Calculated properties

According to r²SCAN, the (11-20) hexagonal-diamond Ge surface (film thickness: 6.0 Å, termination: H) has a CBM depth below vacuum of 2.84 eV.

At the PBE level, PdCuSi3Ge (R3m) shows a density ρ of 5.537 g/cm^3, a mean nearest-neighbour distance of 2.456 Å, a unit-cell parameter a of 4.168 Å, a c-axis lattice parameter of 19.54 Å, an average distance from Si to its 4 nearest neighbors of 2.508 Å and an average distance from Ge to its 4 nearest neighbors of 2.548 Å.

According to LDA, an ultrathin sheet of PbC2O4 (P-1) (2 layers thick) has a computed band-gap energy of 2.78 eV.

At the HSE06@PBE level, LaSi2NbO8 (I-4m2) shows a computed lowest direct bandgap of 4.374 eV.

According to PBE, the (001) surface of strontium calcium germanide (SrCaGe) (Pnma) (9.2-Å-thick slab) has a CBM depth below vacuum of 2.40 eV.

According to r²SCAN, the (001) CsGaS2-mC16 surface (16.6-Å-thick slab) has a CBM depth below vacuum of 2.38 eV.

At the LDA level, niobium carbide (NbC) (F-43m) shows a D(E) averaged from about 0.4 eV below to about 0.4 eV above E_F of 0.514 states/eV per atom.

According to r²SCAN, the (100) surface of KHg2 (Imma) (10.2 Å film) has a D(E) averaged from about 0.2 eV below to about 0.2 eV above E_F of 0.479 states/eV per atom.

At the PBEsol level, manganese copper carbide (Mn3CuC) (R-3m) (remark: doubtful) shows a D(E) averaged from about 0.4 eV below to about 0.4 eV above E_F of 0.891 states/eV per atom.

At the LDA level, the (001) surface of K2MnF4 (I4/mmm) (13.1 Å film) shows a max. atomic spin moment m_s of 4.854 Bohr magnetons.

According to PBE+D3(BJ), the Bi_S defect (site 1 of 2) in NiPS3 (C2/m) (1 of 18 replaced) (remark: doubtful) has a total spin magnetic moment of the cell of 0.169 Bohr magnetons and a max. atomic spin moment m_s of 1.054 Bohr magnetons.

According to r²SCAN+rVV10, an ultrathin sheet of SnPtSSe3 (Pm) (1 monolayer) has a computed band-gap energy of 0.97 eV.

At the PBEsol level, ordered Sc0.5In0.5N (C2/m) shows a G_H of 115.1 GPa, an isotropic Young's modulus in the Voigt–Reuss–Hill (VRH) scheme of 288.4 GPa, a Poisson's ratio (Voigt–Reuss–Hill average) of 0.253, a longitudinal acoustic velocity (polycrystalline average) of 7.282 km/s and a polycrystalline shear wave velocity of 4.186 km/s.

At the HSE06@PBE level, a (110)-cut slab of indium arsenide (InAs) (with a thickness of about 9 Å) shows a computed lowest direct bandgap of 1.271 eV.

At the PBEsol level, calcium silver gallium antimonide (CaAgGaSb2) (P3m1) shows a D(E) averaged from about 0.4 eV below to about 0.4 eV above E_F of 0.298 states/eV per atom.

According to HSE06@PBE, the (11-20) ordered Cd0.5Zn0.5Se surface (P3m1) (4.1-Å-thick slab) has a CBM depth below vacuum of 3.32 eV.

According to r²SCAN+rVV10, a sheet of ZrSSe (P3m1) (5 layers) (remark: doubtful) has an ionisation energy of 6.14 eV.

At the PBE+D3(BJ) level, the Re_Mo defect (site 1 of 3) in molybdenum vanadium sulfide (Mo3VS8) (Pmm2) (1 of 6 replaced) shows a D(E) averaged from about 0.4 eV below to about 0.4 eV above E_F of 0.282 states/eV per atom.

At the SevenNet-l3i5+D3(BJ) (machine-learned potential) level, the (11-20) surface of ScAlO3 (R3m) (8.0 Å film) shows a surface formation energy of 1.63 J m-2.

At the PBE level, the V_Ti^× defect in tetragonal perovskite PbTiO3 (pure-element reservoirs, 30-atom supercell) (remark: doubtful: it includes the strain energy of another functional's geometry) shows a defect formation enthalpy ΔH_f of 11.74 eV.

According to r²SCAN, the V_Mg^× defect in spinel MgIn2O4 (supercell of 28 atoms) has a total spin magnetic moment of the cell of 2 Bohr magnetons and a max. atomic spin moment m_s of 0.458 Bohr magnetons.

According to SCAN, BaSrTi2O6 (P4/mmm) (remark: doubtful: it includes the strain energy of another functional's geometry) has a formation energy per atom of -3.50 eV per atom.

According to SevenNet-l3i5 (machine-learned potential), the (110) CsCl-type RuZr surface (13.7-Å-thick slab) has a surface formation energy of 1.84 J m-2.

According to PBE, the (010) surface of cobalt nickel boride (CoNiB2) (Amm2) (4.4-Å-thick slab) has a D(E) averaged from about 0.2 eV below to about 0.2 eV above E_F of 0.693 states/eV per atom.